Calculated properties

Ti5Al2C3 (R-3m), isolated Si solute atom by r²SCAN (remark: it replaces Al) -> dissolution enthalpy under solute-saturated conditions 0.49 eV, volume change -3.8 Å³ per solute atom
TiCuGe (Pnma), isolated Nb solute atom by r²SCAN (remark: it replaces Ti) -> dissolution enthalpy under solute-saturated conditions 0.11 eV, volume change 0.9 Å³ per solute atom